According to r2SCAN+D3(BJ), a sheet of Zr2Sn2S7Se (Pm) (2 layers) (remark: doubtful) has a directionally averaged hole effective mass (harmonic mean) of 0.454 m₀.
At the rVV10 level, SnPtS4 (P2/m) shows a directionally averaged hole effective mass (harmonic mean) of 0.490 m₀ and an alloy formation enthalpy from the P-3m1 parent compounds SnS2 and PtS2 of -22.21 meV atom⁻¹.
According to PBEsol, BaSnNb2O8 (C2/m) (remark: doubtful) has a directionally averaged hole effective mass (harmonic mean) of 1.747 m₀.
According to LDA, ordered Ca2Sn0.5Ge0.5Te3 (C2/m) has a directionally averaged hole effective mass (harmonic mean) of 0.298 m₀, a Voigt–Reuss–Hill shear modulus of 28.97 GPa, a VRH Young's modulus of 72.13 GPa, a highest Γ-point phonon frequency of the simulation cell of 212.8 1/cm, a VRH Poisson's ratio of 0.245 and a longitudinal sound velocity vl (polycrystalline) of 4.063 km/s.
At the PBEsol level, Cs2RbTcO4 (I-42m) (remark: doubtful) shows a directionally averaged hole effective mass (harmonic mean) of 4.856 m₀.
According to r2SCAN, GaSiO3 (P-31m) has a directionally averaged hole effective mass (harmonic mean) of 1.120 m₀.
At the r2SCAN+D3(BJ)-ATM level, a 2D form of In5GaSe3S3 (Cm) (number of layers: 2) (remark: doubtful) shows a directionally averaged hole effective mass (harmonic mean) of 3.298 m₀.
According to MS-B86bl, MgHgZnCdS4 (Cm) has a directionally averaged hole effective mass (harmonic mean) of 0.364 m₀ and an alloy formation enthalpy from the Cm parent compounds Hg2ZnCdS4 and Mg2ZnCdS4 of -3.782 meV atom⁻¹.
At the PBEsol level, KLi2ScSb2 (C2/m) (remark: doubtful: the gap is so narrow that the bands may be inverted) shows a directionally averaged hole effective mass (harmonic mean) of 0.310 m₀.
According to r2SCAN+D3(BJ)-ATM, a sheet of PdSe6I2 (P-1) (1 layer) has a directionally averaged hole effective mass (harmonic mean) of 1.044 m₀.
According to PBEsol, Cs3RbLi2Sb2 (Pm) (remark: doubtful) has a directionally averaged hole effective mass (harmonic mean) of 3.349 m₀.
At the r2SCAN level, ZnIn2S4 (P-42m) shows a directionally averaged hole effective mass (harmonic mean) of 0.490 m₀, a Voigt–Reuss–Hill shear modulus of 23.82 GPa, a VRH Young's modulus of 60.93 GPa, a c11 of 65.49 GPa, a c12 of 37.20 GPa and a c13 of 36.93 GPa.
According to PBEsol, RbNaPtC6N6 (P312) (remark: doubtful) has a directionally averaged hole effective mass (harmonic mean) of 3.921 m₀.
According to PBEsol, K8NaLi3P4 (Imm2) has a directionally averaged hole effective mass (harmonic mean) of 0.895 m₀ and an alloy formation enthalpy from the P63/mmc parent compounds K2NaP and K2LiP of 6.432 meV atom⁻¹.
According to r2SCAN, a 2D form of ordered MoSSe0.5Te0.5 (Pm) (number of layers: 2) has a directionally averaged hole effective mass (harmonic mean) of 3.079 m₀.
According to r2SCAN, BeZn2S3 (Imm2) has a directionally averaged hole effective mass (harmonic mean) of 0.481 m₀.
According to rVV10, a 2D form of Hf2SnS6 (P-31m) (number of layers: 3) has a directionally averaged hole effective mass (harmonic mean) of 3.098 m₀.
According to rVV10, a 2D form of Sb6S4Te5 (Cm) (1 ML) has a directionally averaged hole effective mass (harmonic mean) of 0.413 m₀.
At the PBEsol level, Li4SnPbI8 (P-1) (remark: doubtful) shows a directionally averaged hole effective mass (harmonic mean) of 0.549 m₀.
At the TASK level, Y2TaBiO8 (I-4m2) (remark: doubtful) shows a directionally averaged hole effective mass (harmonic mean) of 2.255 m₀.
At the LDA level, Tl3AsSeS2 (Cm) shows a directionally averaged hole effective mass (harmonic mean) of 0.540 m₀, a Voigt–Reuss–Hill shear modulus of 11.27 GPa, a VRH Young's modulus of 30.21 GPa, a highest Γ-point phonon frequency of the simulation cell of 344.9 1/cm, a VRH Poisson's ratio of 0.340 and a longitudinal sound velocity vl (polycrystalline) of 2.452 km/s.
At the PBEsol level, K4InBr2Cl3 (C2/m) shows a directionally averaged hole effective mass (harmonic mean) of 0.953 m₀ and an alloy formation enthalpy from the I4/m parent compounds K4InBr5 and K4InCl5 of 5.705 meV atom⁻¹.
According to PBEsol, Ag2GaBS4 (C2) (remark: doubtful: it relaxed to a cell whose proportions differ from the given one's by over 8%) has a directionally averaged hole effective mass (harmonic mean) of 0.763 m₀.
At the vdW-DF level, PbF3 (I4/mmm) (remark: doubtful) shows a directionally averaged hole effective mass (harmonic mean) of 0.934 m₀.